First-principles data

- 3C-SiC [F-43m], Cd substituting for Si, 1 in 27: HSE06 calculated widest gap near the Fermi level 0.803 eV, calculated gap between filled and empty levels 0.000 eV, net spin moment of the cell 2 μB, largest spin moment on one atom 0.207 μB [experiment: undoped SiC (3C, F-43m): band gap = 2.3 eV (indirect)]
- Ag₂V₃S₆Te [P-62m, No. 189], Zn-for-Ag substitution, 1 in 6: OFR2 (remark: doubtful: it includes the strain energy of another functional's geometry) substitution energy -0.20 eV
- Cs₄CuBr₃ [Cmmm, No. 65]: HSE06 volume 50.7 Å³/atom
- Pb₄CdS₅ [Immm, No. 71], (010)-oriented surface, 11.7 Å film: PBEsol ionization potential 4.27 eV